DFT results

1. Ir(EtCp)(chd) adsorbed on Ir(111) precovered with 7.4 O per nm², 1.61 nm² cell, chd: 1,3-cyclohexadiene: RPBE//rev-vdW-DF2 (remark: the same calculation in rev-vdW-DF2 missed its lab check on clean surfaces; includes a transfer of charge that depends on the cell, and is probably overstated; an adsorbed state may be short-lived; it binds differently on the clean surface) coverage-induced change in adsorption energy from the clean surface (positive if weaker) -0.39 eV
2. SiF* dissociation to F* and Si* on NiSi(111) with mixed Ni/Si termination: rev-vdW-DF2 (remark: not checked against measurements) surface reaction energy ΔE, each adsorbate in its own cell -0.40 eV
3. gas-phase dissociative electron attachment e⁻ + In(EtCp)Me → InMe + EtCp⁻: PBE0-D3(BJ)//ωB97X-D3(BJ) (remark: not checked against measurements) thermochemical onset at 0 K -0.48 eV
4. Cu in Fm-3m, cleavage through a sheet of interstitial H in the (111) plane, 9.04 H per nm² or 1 per 2 primitive cells of the plane, neutral cell, cut between atomic planes 2.06 Å apart: r2SCAN+rVV10 on r2SCAN geometries (remark: not checked against measurements) relaxed W_sep (total for the two surfaces) 2.63 J/m^2
5. RuAl(110) surface carrying 1.0 adsorbed fluorine atoms per nm², with no adsorbates beforehand, reaction HF(g) → F(surface) + 1/2 H2(g), A = 1.00 nm² per surface cell: rev-vdW-DF2//r2SCAN+rVV10 (remark: r2SCAN+rVV10 missed its lab check; r2SCAN+rVV10's magnetism here may be an artefact) mean differential reaction energy over the range from zero to this coverage -0.80 eV
6. InGaZnO4 (IGZO) in P2/m, substitutional iron impurity at the gallium site, Ga and Zn ordered in rows, charge +1, spin 2, about Cs symmetry, nucleus: In with 6 O at 2.13 to 2.33 Å, 3.66 Å from the atom with the most spin, mean of 2 alike: r2SCAN on HSE06 geometries Voronoi spin population of the atom 0.003 electrons
7. gaseous MoCl3(NCMe), name: (acetonitrile)trichloromolybdenum: ωB97M-V//ωB97X-D3(BJ) 2S+1 (ground state) 4
8. gaseous TeS2, name: tellurium disulfide: ωB97X-D3(BJ) zero-point energy EZP 0.068 eV
9. dehydrated amorphous SiO2 with strained, exposed Si sites and 1.4 free OH/nm², N atom (in C2H6N; bonded to 2 C, and to Si of the surface) of reacted Mo(NMe2)4 (split into C6H18MoN3 (on O) and C2H6N (on Si)), areal coverage of 0.69 per square nanometer: r2SCAN on r2SCAN+rVV10 geometries (remark: one small patch, and a learned potential made the glass; the surface is metastable, as it has a lower form; other products may be lower) Bader effective charge of nitrogen in the ground state -1.58 e, Bader charge on N in the core-hole state, including the charge of the hole -1.33 e, extra electrons in the adsorbate's Bader volumes with the core hole relative to the ground state (overestimate of charge transfer) 0.15
10. gaseous TaCl4(NSi2H6)⁺, doublet, cation of: tetrachloro(disilylamido)tantalum: ωB97X-D3(BJ) Ta Hirshfeld charge 0.64 e, min. signed Hirshfeld charge on one Cl atom -0.03 e, highest Hirshfeld charge on any Cl atom 0.02 e, Hirshfeld charge on the disilylamido ligand 0.43 e, Hirshfeld spin density on Ta -0.01, minimum Hirshfeld spin population on any Cl atom -0.01
11. H at the Σ7 (321)[-111] symmetric tilt grain boundary in bcc Mo, interstitial, 2.69 solute atoms per nm²: r2SCAN + Landauer transport (remark: this method missed its lab check on pure metals' clean boundaries; may not be converged) RA_doped − RA_clean 0.006 fΩ m², specific resistance 0.772 fΩ m², mean electron reflection probability 47.9 %, specific Landauer conductance (per unit area) 0.6201 ×10¹⁵ S/m²
12. La-doped wurtzite AlN (16.7% of cations replaced), dopants in full columns along [0001], σ = 0, Al40La8N48 supercell: HSE06 (remark: the same calculation in r2SCAN+rVV10 missed its lab check) ion-clamped dielectric constant perpendicular to c 4.91, ε∞,∥ 4.86